First-principles data

According to PBEsol+D3(BJ), hcp argon (space group P63/mmc, no. 194) has an energy relative to the fcc structure of -0.01 meV/atom.
At the r²SCAN+D3(BJ) level, xenon (Xe) (space group Im-3m, no. 229) shows an energy relative to the fcc structure of 7.91 meV/atom.